Simulation summary

| compound | symmetry | method | computed smallest direct gap [eV] |
|---|---|---|---|
| HRhS2 | Pmn21 | HSE06+D3 | 1.749 |